DFT results

crystal, space group, method, remark, lowest zone-centre optic mode frequency (negative when imaginary) [cm^-1]
trigonal TiPtS2Se2, #164, GFN1-xTB (tight binding), doubtful: it relaxed to a cell whose proportions differ from the given one's by over 8%, -28.94
orthorhombic ZrGe2O6, #21, PET-OMat-S (machine-learned potential), -, -91.94
orthorhombic Pb5C4Ge, #44, PET-OMat-S (machine-learned potential), -, 43.19
Ge3C, P3m1, PBEsol, -, 62.78